First-principles data

Formula, Symmetry, Case, Method, Remark, Isotropic ²⁷Al hyperfine coupling a [MHz], Axial ²⁷Al hyperfine coupling b (A∥ = a + 2b) [MHz]
wurtzite AlN, P63mc, "Si on Al's site next to Ti on Al's site, charge +1, spin 1/2, about C1 symmetry, nucleus: Al with 4 N at 1.88 to 1.90 Å, 3.02 Å from the atom with the most spin", r²SCAN on HSE06 geometries, the isotropic part lacks core polarization, 16.9, 0.67
corundum (Al2O3), -, "Ca_Al-C_Al pair, charge -1, spin 1/2, about C1 symmetry, nucleus: Al with 6 O at 1.80 to 2.10 Å, 3.16 Å from the atom with the most spin", r²SCAN on HSE06 geometries, the isotropic part lacks core polarization, 16.4, 1.69
ordered Hf0.5Zr0.5O2, Pc, "Ta_Hf-Al_Hf pair, polar orthorhombic phase, Hf and Zr in alternate (001) planes, charge +1, spin 1/2, about C1 symmetry, nucleus: Al with 6 O at 1.91 to 1.98 Å, part of the defect, 1.95 Å from the atom with the most spin", r²SCAN on HSE06 geometries, the isotropic part lacks core polarization, -25.2, 0.73
β-Si3N4, P63/m, "Al on Si's site next to B on Si's site, charge -1, spin 1/2, about Cs symmetry, nucleus: Al with 4 N at 1.82 to 1.90 Å, part of the defect, 1.9 Å from the atom with the most spin", DD-PBE0 on HSE06 geometries, the isotropic part lacks core polarization, -25.5, -0.35
α-quartz GeO2, P3121, "H_i-Al_Ge pair, charge +1, spin 1/2, about C1 symmetry, nucleus: Al with 4 O at 1.69 to 1.82 Å, part of the defect, 1.82 Å from the atom with the most spin", DD-PBE0 on HSE06 geometries, "HSE06, which gave the structure, may spread the hole too far; the isotropic part lacks core polarization", -28.3, 1.23
alpha-quartz SiO2, P3221, "S_O-Al_Si pair, charge 0, spin 1/2, about C1 symmetry, nucleus: Al with 3 O at 1.69 to 1.71 Å and 1 S at 2.33 Å, part of the defect, 2.33 Å from the atom with the most spin", DD-PBE0 on HSE06 geometries, the isotropic part lacks core polarization, -13.6, -0.15
4H-SiC, -, "Si_C-Al_Si pair, 4H polytype, charge 0, spin 1/2, on the quasi-cubic site of C and the quasi-cubic site of Si, about C3v symmetry, nucleus: Al with 3 C at 1.93 Å and 1 Si at 2.36 Å, part of the defect, 2.36 Å from the atom with the most spin", r²SCAN on HSE06 geometries, the isotropic part lacks core polarization, -12.4, 16.9
rutile TiO2, P42/mnm, "Al on Ti's site next to interstitial H, charge -1, spin 1/2, about C1 symmetry, nucleus: Al with 6 O at 1.87 to 1.97 Å, part of the defect, 3.49 Å from the atom with the most spin", r²SCAN on HSE06 geometries, the isotropic part lacks core polarization, 0.14, 0.25
h-BN, P63/mmc, "point defect Al_B, at the measured lattice, charge -1, spin 1/2, about Cs symmetry, nucleus: Al with 3 N at 1.78 to 1.79 Å, part of the defect, 2.42 Å from the atom with the most spin", HSE, this charge is never the stable one; the isotropic part lacks core polarization, 375, 28.6
m-HfO2, -, "Cu_i-Al_Hf pair, charge +3, spin 1/2, about C1 symmetry, nucleus: Al with 6 O at 1.85 to 2.18 Å and 1 Cu at 2.53 Å, part of the defect, 2.96 Å from the atom with the most spin", DD-PBE0 on HSE06 geometries, the isotropic part lacks core polarization, -0.79, 0.54
hexagonal La2O3, P-3m1, "Y_La-Al_La pair, charge +1, spin 1/2, about C1 symmetry, nucleus: Al with 4 O at 1.80 to 1.81 Å, part of the defect, 3.58 Å from the atom with the most spin", DD-PBE0 on HSE06 geometries, "a lower, rearranged state exists; the isotropic part lacks core polarization", -0.48, 0.38